DFT results

According to r2SCAN+rVV10, polar orthorhombic ZrO₂ (space group 29) with cation-site Ca at 3.12% and compensating O vacancies on 1.56% of the O sublattice ((001) thin film under +1% biaxial strain, one quasirandom Zr₃₁CaO₆₃ supercell) has a mean Bader charge of Ca of 1.58 e, a mean Bader charge of Zr of 2.69 e and a mean Bader charge of O of -1.35 e.